Simulation summary

Q: What does HISS give for TiMnCoSn (space group F-43m)?
A: The volume is 13 Å³ per atom.

Task: estimate the SCAN result for Ta3W2Nb3 (space group Imm2).
Answer: computed band gap 0.0 eV

Task: estimate the CAM-B3LYP result for monoclinic As1 Au1 K1 Rb1 (space group P21/m, No. 11).
Answer: computed band gap 3.9 eV

Q: What does PET-OMAD-S (machine-learned potential) give for tetragonal Cu2 Ge1 Te4 Zn1 (space group I-42m, No. 121) (+0.5% biaxial strain in the (110) plane)?
A: The volume is 27 Å³ per atom.